Computed values

We ran HISS on Fe2PtPd [P4/mmm] (+2.4% biaxial strain in the (001) plane, other dimensions held) (remark: doubtful: it relaxed to a cell whose proportions differ from the given one's by over 8%) and found that its density of electronic states g(E) within roughly 0.2 eV on either side of the Fermi level is 0.252 states/eV per atom, its spin polarization near the Fermi level is -44.26 %, its largest local magnetic moment (spin contribution) is 3.628 μ_B, its energy relative to the unstrained structure is 15.59 meV atom⁻¹ and its average in-plane stress (σ_xx + σ_yy)/2 (tensile > 0) is 6.836 GPa.
When Co2NiGe2 [R3m] (at 8 GPa) is calculated with PBEsol, the density of electronic states g(E) within roughly 0.2 eV on either side of the Fermi level is 0.482 states/eV per atom.
When Ga3Al2N2Sb3 [I-4m2] is calculated with PBEsol, the density of electronic states g(E) within roughly 0.2 eV on either side of the Fermi level is 0.377 states/eV per atom.
When CaLaPdAu [Amm2] is calculated with r2SCAN, the density of electronic states g(E) within roughly 0.2 eV on either side of the Fermi level is 0.640 states/eV per atom, the average electron speed at the Fermi level is 4.439 10⁵ m/s, the unscreened plasma energy averaged over polarisation directions is 3.973 eV and the orientationally averaged ρλ figure of merit is 16.23 10⁻¹⁶ Ω m².
When SrCo2As2 [I4/mmm] is calculated with r2SCAN, the density of electronic states g(E) within roughly 0.2 eV on either side of the Fermi level is 0.515 states/eV per atom, the spin polarization near the Fermi level is 21.09 % and the largest local magnetic moment (spin contribution) is 0.738 μ_B.
When InAl3N3P [Amm2] is calculated with HSE06, the density of electronic states g(E) within roughly 0.2 eV on either side of the Fermi level is 0.044 states/eV per atom.
When Y3Ru2In [P4/mmm] (-2% biaxial strain in the (110) plane) is calculated with r2SCAN, the density of electronic states g(E) within roughly 0.2 eV on either side of the Fermi level is 0.497 states/eV per atom, the energy relative to the unstrained structure is 8.068 meV atom⁻¹ and the average in-plane stress (σ_xx + σ_yy)/2 (tensile > 0) is -3.107 GPa.
When TiTaC2 [R3m] is calculated with r²SCAN+rVV10, the density of electronic states g(E) within roughly 0.2 eV on either side of the Fermi level is 0.438 states/eV per atom and the average electron speed at the Fermi level is 3.596 10⁵ m/s.
When NbO [Pm-3m] (+0.5% uniaxial strain along [111]) is calculated with OFR2, the density of electronic states g(E) within roughly 0.2 eV on either side of the Fermi level is 0.361 states/eV per atom, the energy relative to the unstrained structure is 0.259 meV atom⁻¹ and the uniaxial stress (tension positive) is 1.489 GPa.
We ran OFR2 on Mg2AuAg [Fm-3m] (started as Fm-3m) and found that its density of electronic states g(E) within roughly 0.2 eV on either side of the Fermi level is 0.267 states/eV per atom and its average electron speed at the Fermi level is 12.78 10⁵ m/s.
We ran r2SCAN on Nb4MoC2N3 [P-6m2] and found that its density of electronic states g(E) within roughly 0.2 eV on either side of the Fermi level is 0.340 states/eV per atom.
When Cu2HgSiSeTe3 [Cm] is calculated with PBEsol, the density of electronic states g(E) within roughly 0.2 eV on either side of the Fermi level is 0.033 states/eV per atom.